Simulation summary

MoSi2 (P6222), C40 structure, in shear on (0001) along [01-10], other stresses relaxed | r2SCAN meta-GGA (remark: treated as a metal, though r2SCAN gives it a small gap) | d(Mo–Si) of the most stretched bond at shear strain γ = 17.5%: 2.797 Å | d(Mo–Si) of the most stretched bond at shear strain γ = 21%: 2.860 Å | d(Mo–Si) of the most stretched bond at shear strain γ = 22.3%: 2.871 Å | d(Mo–Si) of the most stretched bond at shear strain γ = 24.5%: 2.898 Å | d(Mo–Si) of the most stretched bond at shear strain γ = 28%: 2.711 Å